DFT results

We ran rev-vdW-DF2 on HCHO* dissociation to CH2* + O* on CO/Rh(111) with 9.9 CO species/nm² (supercell area of 1.01 nm²) and found that its breaking C-O bond distance at the TS is 2.19 Å, its magnitude of the imaginary frequency at the transition state in the rigid-slab approximation is 359 cm⁻¹, its net atomic Bader charges summed over the adsorbate in the transition state is -0.53 e and its zero-point energy correction to the forward activation energy is -0.06 eV.